Simulation summary

formula  space group  case  theory  remark  computed energy gap [eV]
PbB<sub>2</sub>ZrO<sub>6</sub>  R-3  -  LDA  doubtful: the result may owe much to the strain of another method's geometry  3.85
GaIn<sub>6</sub>As<sub>7</sub>  R3  -  PBEsol  -  0.00
ordered Sr<sub>0.5</sub>Ca<sub>0.5</sub>P<sub>2</sub>  C2  under 1 GPa pressure  HSE12  -  0.00
Sc<sub>4</sub>S<sub>2</sub>TeSeCl<sub>4</sub>  Cm  -  M06-SX  -  1.95
MgY2Te4  R-3m  on the lattice of MgBi2Te4  optB88-vdW  -  1.20
MgY2Ni4Si3  P-4m2  +1.5% biaxial strain in the (110) plane  r2SCAN  -  0.00
Au<sub>5</sub>CaSi<sub>2</sub>  Immm  -1% uniaxial strain parallel to [010]  HSE12s+SOC  -  0.00
MnO<sub>3</sub>Cl  Cmc2<sub>1</sub>  under 2 GPa pressure  r2SCAN+D3(BJ)  -  1.94
TiCo3Ni2  Amm2  on the lattice of FeCo3Ni2  PBEsol  -  0.00
LiSe  P63/mmc  -  CAM-B3LYP  -  3.90
AlWMo<sub>4</sub>  C2/m  (001) in-plane biaxial strain of +1%  LDA  -  0.00
Hg<sub>3</sub>Zn<sub>4</sub>Se<sub>3</sub>Te<sub>4</sub>  R3m  -  vdW-DF2  -  0.00
InHF2  P63/mmc  -  Hartree-Fock  -  8.88
TaRuPb<sub>2</sub>O<sub>6</sub>  P4/mmm  -  PBEsol+DMFT  -  0.00
Sr4MgZnSb4  Cm  +0.75% biaxial strain in the (001) plane  GW (G₀W₀@PBEsol)  -  1.17
SnRbCsI<sub>6</sub>  P4<sub>2</sub>/mmc  -  LAK  -  0.45